When trigonal Ga$_{4}$TeSe$_{2}$S in P3m1, trigonal is calculated with LDA, the mean atomic volume is 24.3 Å^3/atom.
When trigonal HfGeSi$_{2}$O$_{8}$ in P3m1, trigonal (at p = 4.5 GPa) is calculated with r2SCAN, the computed energy band gap is 4.97 eV.
We ran PET-MAD-S 1.6 (machine-learned potential) on hexagonal NbMo$_{3}$S$_{8}$ in P$\bar{6}$m2, hexagonal (remark: doubtful: it includes the strain energy of another functional's geometry) and found that its formation energy is -1.05 eV per atom.
When GeSe2 in P-3m1 is calculated with vdW-DF-C09, the lowest zone-center optical phonon frequency (negative if imaginary) is 136.0 cm^-1.
We ran HSE06@PBE on LiBiTe2 in R3m and found that its computed minimum direct energy gap is 1.775 eV.
We ran LDA on a 2D slab of AgInI$_{2}$ and found that its computed energy band gap is 1.79 eV.
We ran PBEsol on orthorhombic Pb$_{2}$ZrSnO$_{6}$ in Pmm2, orthorhombic and found that its direction-averaged hole mass m$_{h}$ (harmonic mean) is 0.679 m₀.
When Ba2La3Ni3Si4 in P-62m is calculated with PBE, the formation energy is -0.48 eV per atom.
When a 2D slab of TiS$_{2}$ is calculated with HSEsol, the VBM depth below vacuum is 6.21 eV.
When hexagonal MoSeTe in P$\bar{6}$m2, hexagonal is calculated with rev-vdW-DF2, the mean atomic volume is 22.8 Å^3/atom.
When Ba3Si6N2O12 in P-3 (+2% uniaxial strain along [1-100], other dimensions held) is calculated with r2SCAN, the average distance from each atom to its closest neighbor is 1.774 Å, the min. Si–1NN distance is 1.590 Å and the maximum distance from Si to its first-shell neighbors is 1.747 Å.
We ran SevenNet-0 (machine-learned potential) on trigonal LaAlSc$_{2}$O$_{6}$ in P$\bar{3}$m1, trigonal and found that its lowest zone-center optical phonon frequency (negative if imaginary) is -188.0 cm^-1.
We ran PBEsol on B2 CoAl (at p = 2.5 GPa) and found that its DOS within ~0.2 eV of E$_{F}$ is 0.399 states/eV per atom.
We ran LDA on a sheet of As (+3% uniaxial strain in its plane, at right angles to a shortest lattice vector) and found that its VBM depth below vacuum is 4.27 eV.
When monoclinic AlScN$_{2}$ in C2/m, monoclinic is calculated with PET-MAD-S 1.6+D3(BJ) (machine-learned potential), the formation energy is -1.83 eV per atom.
When hexagonal LaRe$_{3}$Si$_{2}$ in P6/mmm, hexagonal is calculated with SevenNet-l3i5 (machine-learned potential) (remark: doubtful: it relaxed to a cell whose proportions differ from the given one's by over 8%), the second-order elastic constant C$_{44}$ is 49.79 GPa.
When cubic Hf$_{3}$ZrN$_{4}$ in Pm$\bar{3}$m, cubic is calculated with r2SCAN, the DOS within ~0.2 eV of E$_{F}$ is 0.312 states/eV per atom, the G$_{Hill}$ is 169.6 GPa, the modulus of elasticity (Hill average) is 424.5 GPa, the second-order elastic constant C$_{11}$ is 611.5 GPa, the second-order elastic constant C$_{12}$ is 121.4 GPa and the second-order elastic constant C$_{44}$ is 132.1 GPa.
We ran PBEsol on Be2YNbSi2 in P-3m1 (-2% biaxial strain in the (0001) plane) and found that its strain along the (0001) plane normal is 1.399 %.
We ran LDA on SbNbS4 in P-6m2 (+1% biaxial strain in the (0001) plane) and found that its mean atomic volume is 19.6 Å^3/atom.
When cubic TlO$_{4}$Cl in F$\bar{4}$3m, cubic ((110)-plane biaxial strain: +0.75%) is calculated with revPBE, the computed minimum direct energy gap is 4.688 eV.
When tetragonal Cs$_{4}$TiSnCl$_{12}$ in P4/mmm, tetragonal is calculated with AM05 (remark: doubtful: it includes the strain energy of another functional's geometry), the formation energy is -1.65 eV per atom.
We ran LDA on hexagonal Ru$_{3}$Co in P$\bar{6}$m2, hexagonal and found that its magnetization M is 0.24 μB/atom.
When rhombohedral La$_{2}$FeAlO$_{6}$ in R$\bar{3}$, rhombohedral is calculated with SevenNet-l3i5 (machine-learned potential), the mean atomic volume is 11.8 Å^3/atom.
When monoclinic Mo$_{3}$CrN$_{4}$ in C2/m, monoclinic (at p = 5 GPa) is calculated with PBEsol, the mean atomic volume is 9.2 Å^3/atom.